Q: What does DFT (r2SCAN) give for antipolar orthorhombic Pbca HfO2 with an indium cation fraction of 6.25% and a compensating oxygen-vacancy concentration of 1.56% of O sites (on a (111) polar-phase template at +2% epitaxial strain, in its own energetically favored orientation, one Hf30In2O63 quasirandom configuration) (remark: not checked against measurements)?
A: The smallest pseudocubic lattice constant is 5.076 Å, the pseudocubic lattice parameter b_pc, with a_pc ≤ b_pc ≤ c_pc is 5.098 Å and the long-axis lattice parameter of the pseudocubic cell is 5.279 Å.

Q: What does r2SCAN+rVV10 on rev-vdW-DF2 geometries give for an ordered monolayer of the phosphonic acid C6H7O3P (R-PO(OH)2 → RPO3H* + H*, R = phenyl, H* on a surface anion) on bare tetragonal SrTiO3(001), SrO-ended (molecules packed at 2.2 per nm², 2 to a cell) (remark: not checked against measurements; protons moved, so the layer isn't quite the equation's product; includes a rearrangement of the surface)?
A: The average reaction energy per adsorbate (uncoated surface and gas as reference, negative = favourable) is -3.88 eV.

Task: estimate the hybrid DFT (HSE06) result for Mg on Al's site next to N on O's site in rhombohedral LaAlO3 (space group R-3c) (in its lowest form at each charge) (remark: rough, as the host's stress is far from linear; not checked against measurements).
Answer: relaxation volume in charge state +4 with the Fermi level at the valence band maximum 22.1 Å3, relaxation volume (charge state +4, electron reservoir at the CBM) 16.3 Å3, rate of change of the formation energy with equibiaxial tensile strain in (001), charge +4, Fermi level at the top of the valence band -304 meV/%, strain derivative of the defect formation energy for uniaxial stress along [100] (tensile strain positive), charge state +4, E_F at the VBM, minimum over defect orientations -182 meV/% and strain coefficient of the formation energy (tension positive) for uniaxial loading along [100] with free lateral relaxation, most positive over orientations, charge +4, Fermi level at E_V 129 meV/%

Q: What does CCSD(T)//ωB97X-D3(BJ) give for the gas-phase dissociative ionization e⁻ + AlMe2(Me-amd) → AlMe2⁺ + Me-amd + 2 e⁻ (Me-amd: N,N'-dimethylacetamidinato) (remark: not checked against measurements)?
A: The 0 K thermochemical threshold energy is 11.37 eV.

Q: What does transition-state theory on r2SCAN+rVV10 give for the reaction Sn-O + HF → Sn-F + H-O of one molecule with one Sn-O bond in a-ZnSnO3 (single 2.05 Å bond picked for low TS energy, attacked Sn 6-fold coordinated by O, leaving O 3-fold coordinated by Sn with its other bonds at 109° and 144° to this one) (remark: not checked against measurements; a learned potential made the glass; may be several orders of magnitude too high; the search is unsure in glasses with a metal; rough, as the saddle's unstable mode wasn't resolved; the attacked bond doesn't fully break; the energy may include a settling of the glass; no tunnelling or back reaction)?
A: The decadic logarithm of the rate in s⁻¹, normalised per bond, with the dissolved molecules in equilibrium with 1 bar of gas at 25 °C is 7.3.

Q: What does DFT (r2SCAN) give for ZrN (space group Fm-3m) (under a constant hydrostatic pressure of 8 GPa, in tension along [111], other stresses relaxed, stress and strain counted from the hydrostatic state) (remark: past the first instability in r2SCAN)?
A: The transverse strain along [1-10] at 37.5% tensile strain is -5.1 %, the transverse strain along [1-10] at 40% tensile strain is -5.2 %, the transverse strain along [1-10] at 42.5% tensile strain is -5.5 %, the transverse strain along [1-10] at 45% tensile strain is -5.7 % and the transverse strain along [1-10] at 47.5% tensile strain is -6.2 %.

Task: estimate the ωB97M-V/SMD//B3LYP-D4 result for the aqueous oxidation of the Si-H bond of SiH(GeH3)(OH)-H (a cluster model of SiGe) by peracetic acid (3 further explicit waters, etchant at 1 mol/L, multistep oxidation) (remark: this method missed its lab check; the change with temperature is unreliable).
Answer: Gibbs free energy barrier at 80 °C (largest rise from the reactants or any preceding minimum) 116.5 kJ mol⁻¹ and log10(k_Eyring/s⁻¹) per bond at 80 °C with 1 mol/L etchant -4.4

Task: estimate the ωB97M-V/SMD//B3LYP-D4 result for TS1 in water for F⁻ breaking the Si-N bond of the silicon nitride model cluster Si(OH)3-NHSiH3 (6 further explicit waters, etchant at 1 mol/L, associative path; at this point: Si-F forms).
Answer: Wiberg bond index of the Si–N bond to the leaving group 0.78, charge of the central Si in Knizia's intrinsic atomic orbital scheme 1.86 e, IAO partial charge of the leaving nitrogen atom -1.19 e and Si-F Wiberg bond order (forming bond) 0.20

Task: estimate the B2GP-PLYP-D3(BJ)//ωB97X-D3(BJ) result for the gas-phase dissociative electron attachment e⁻ + BCl2(iPr-amd) → BCl2 + iPr-amd⁻ (iPr-amd: N,N'-diisopropylacetamidinato) (remark: not checked against measurements).
Answer: 0 K thermochemical threshold energy 3.49 eV

Task: estimate the optB88-vdW//rev-vdW-DF2 result for NH3* dissociation to NH2* and H* on the Al/Ni-terminated NiAl(110) surface at a preadsorbed NH coverage of 6.4 nm⁻² (surface cell area 0.94 nm²) (remark: the same calculation in rev-vdW-DF2 missed its lab check on clean surfaces' barriers; the surface itself rearranges).
Answer: forward activation barrier from the adsorbed reactant 1.01 eV

Q: What does r2SCAN ΔSCF on r2SCAN+rVV10 geometries give for a C atom (in a molecule with no bond to the surface; bonded to 2 O and C) of intact adsorbed EtCOOH on α-cristobalite SiO2(101) with 2.4 OSiMe3 and 2.4 OH per nm² (coverage 0.61 per nm²) (remark: not checked against measurements; one of several forms of this termination; at best metastable, as a reacted form is lower; less sure, as electrons probably drifted into a level that the hole pulls down)?
A: The core-level C 1s binding-energy shift relative to C bonded to 2 O and C in gaseous EtCOOH is -1.01 eV and the final-state (screening) part of the C 1s shift (relative to C bonded to 2 O and C in gaseous EtCOOH) is -1.12 eV.

Q: What does HISS give for the F_O defect in a-In-Ga-Zn-O with a cation ratio of In:Ga:Zn = 3:2:1 (site-averaged) (remark: a learned potential made the glass; not checked against measurements; some of the neutral vacancies are shallow in r2SCAN, and may ionise in a larger cell)?
A: The Fermi level, counted upwards from the conduction band minimum, at which the ion takes two electrons and parts into a neutral O vacancy and a distant ion (charge +1) is 0.44 eV.